First-principles data

| crystal | symmetry | theory | remark | formation energy [eV/atom] |
|---|---|---|---|---|
| MnFePd3Ni3 | C2/m | HSE06 | doubtful: the cell isn't fully relaxed | -0.40 |
| Hf2FeN | No. 194 | r²SCAN | doubtful | -0.82 |